First-principles data

Within r²SCAN, Fe2MnAl (space group I4/mmm, no. 139) is found to have an energy of formation of -0.10 eV/atom.
Sn11RuO24 (space group Pmmm, no. 47) was studied in r²SCAN, where its largest atomic moment equals 1.18 μB, its magnetisation equals 0.00 T and its lead of parallel spins over the best other order equals -3 meV per magnetic atom.